Computed values

Within r2SCAN, MnThNaH<sub>6</sub> [F-43m] is found to have a V/N of 9.4 Å3/atom.